- Sn₃TeSSe₄, atomically thin sheet: r2SCAN (remark: doubtful) ionization potential (IP) 5.55 eV
- ordered GaSb₀.₂₅As₀.₇₅ (space group P4̄3m): TPSS (remark: doubtful: it includes the strain energy of another functional's geometry) alloy formation enthalpy from the F4̄3m parent compounds GaAs and GaSb 24.01 meV per atom
- AlBNP (space group P3m1): PBE+D3(BJ) length of lattice vector a 3.161 Å, unit-cell parameter c 6.468 Å
- ordered Si₀.₅Ge₀.₅ (space group Ama2), (010) slab, 5.5 Å slab, dangling bonds saturated with H: PBE0@PBE ionization potential (IP) 5.99 eV
- Sb2InP3 (space group P-6m2), (11-20) surface, 9.3 Å film: PBE work function φ 4.55 eV
- InBiTaSbO₈ (space group Cm): SevenNet-0+D3(BJ) (machine-learned potential) formation energy from the elements -1.88 eV/atom
- TiGe3N4O2 (space group P1): PBEsol mean nearest-neighbour (NN) distance of germanium for a coordination number of 4 1.832 Å
- In₃NPAs (space group P3m1), (112̄0) slab, slab thickness = 6.0 Å: PBEsol ionization potential (IP) 5.01 eV
- ordered Cd₀.₅Hg₀.₅Se (space group P3m1), (112̄0) slab, slab thickness = 6.5 Å: PBEsol ionization potential (IP) 5.67 eV
- InAlPSb (space group P3m1), Mg at the In position, doped with 11.1% magnesium: r2SCAN electronic density of states near the Fermi level (within about 0.4 eV) 0.101 states/eV per atom
- AuO₂ (space group I4₁/amd), (001) slab, slab thickness = 4.7 Å: PBE electronic density of states near the Fermi level (within about 0.2 eV) 1.776 states/eV per atom
- MnCr₂O₄ (space group I4₁md), P at the O position (site 1 of 2), substitution level 1/16: r2SCAN+rVV10 total magnetic moment per cell 1 μ_B, maximum spin magnetic moment on a single atom 4.379 μ_B